r2SCAN meta-GGA predicts that H at an interstitial site in Cu2Pd2Er5 in I4/mmm (remark: 4f moments left out) has a change in the cell's net magnetic moment due to a single hydrogen interstitial of 0.00 μ_B.

r2SCAN meta-GGA predicts that H at an interstitial site in NiCoSi4 in R-3m has a change in the cell's net magnetic moment due to a single hydrogen interstitial of 0.00 μ_B.